{"formula": "GaN (gallium(III) nitride)", "case": "-2% uniaxial strain parallel to [1-100]", "xc": "PBE0@PBE", "calculated band gap [eV]": 3.83, "expt.": "unstrained GaN (wurtzite, P63mc): band gap = 3.42 eV (300 K)"}
{"formula": "CoNiSi2", "sg": "Pmn21", "xc": "revTPSS", "calculated band gap [eV]": 0.00}